Calculated properties

DFT (PBE) predicts that polar LiOsO3 has a theoretical band gap of 0.0 eV.